a bilayer of HfSSe (S-Hf-Se from the bottom) on HfSSe (Se-Hf-S from the bottom) in AcB CaB stacking, sites lettered from the bottom, anions in capitals by rev-vdW-DF2 with spin-orbit coupling (remark: not checked against measurements) → computed band gap 0.51 eV